compound; symmetry; experiment; method; result
monoclinic La12TiCo6; Cm; -; r2SCAN; "ρ 6.55 g/cm³; energy above the convex hull of competing phases 154 meV atom⁻¹; energy of cohesion 4.16 eV atom⁻¹; DOS at E_F 0.84 per eV per atom"
rhombohedral AcAgS2; R-3m; -; r²SCAN+rVV10; "ρ 4.93 g/cm³; energy above the convex hull of competing phases 201 meV atom⁻¹; energy of cohesion 4.78 eV atom⁻¹"
monoclinic CrNiSi2; P21; -; r2SCAN; "ρ 6.00 g/cm³; energy above the convex hull of competing phases 98 meV atom⁻¹; energy of cohesion 4.65 eV atom⁻¹; DOS at E_F 0.31 per eV per atom"
tetragonal Ba2CuSe3; P4/mmm; -; r2SCAN; "ρ 5.33 g/cm³; energy above the convex hull of competing phases 24 meV atom⁻¹; energy of cohesion 4.24 eV atom⁻¹; DOS at E_F 0.25 per eV per atom"
S; R-3; S (octahedral (orthorhombic), Fddd): density = 2.07 g/cm³ (273 K); r²SCAN+D4; "ρ 2.14 g/cm³; energy above the convex hull of competing phases 47 meV atom⁻¹"
tetragonal Zr2IrSn; P4/mmm; -; r2SCAN; "ρ 10.36 g/cm³; energy above the convex hull of competing phases 280 meV atom⁻¹; energy of cohesion 5.97 eV atom⁻¹; DOS at E_F 0.84 per eV per atom"
Ga6B; P-1; -; r2SCAN; "ρ 5.81 g/cm³; energy above the convex hull of competing phases 98 meV atom⁻¹; energy of cohesion 3.22 eV atom⁻¹; DOS at E_F 0.18 per eV per atom"
HgP2; P-3m1; -; r²SCAN+rVV10; "ρ 6.36 g/cm³; energy of cohesion 2.57 eV atom⁻¹"